Calculations on the Cd1 Hg1 S1 Te1(11$\bar{2}$0) surface [R3m, #160] with RPBE (remark: relaxed again to a volume 13% larger than its try's) yield a hydrogen adsorption energy calculated with the RPBE functional of 0.61 eV.